First-principles data

Within PBEsol, the band of the Si-Cl stretch of Cl bonded to Si (mixed with the motion of the slab's own bonds; one mode per cell) at the reacting site after the step SiH3Cl(g) → SiH3* + Cl* (at two bonded surface atoms (bare Si and bare Si)) on Si(110) with adsorbed H covering the rest of the surface (cell covering 1.3 square nanometres) (remark: not checked against measurements; the product may have lower forms; rough, from few k-points) is found to have an infrared intensity (per cell, summed over both in-plane directions) of 12 km/mol.
Within PBEsol, the band of the O-H stretch of OH bonded to Si (2 modes per cell) at the reacting site before the step O-H* + InMe3 → O-InMe2* + CH4 on hydroxylated α-cristobalite SiO2(101) (single silanols, 4.9 OH/nm²) (cell covering 1.6 square nanometres) (remark: not checked against measurements) is found to have an infrared intensity (per cell, field normal to the surface) of 3.4 km/mol.